Computed values

[DFT-LDA] WMoSe2Te2 (space group P3m1), neutral native W interstitial (W_i), biaxially strained by +2.25% in the (0001) plane, supercell of 24 atoms, pure-element chemical potentials (remark: doubtful: it includes the strain energy of another functional's geometry): formation enthalpy = 3.70 eV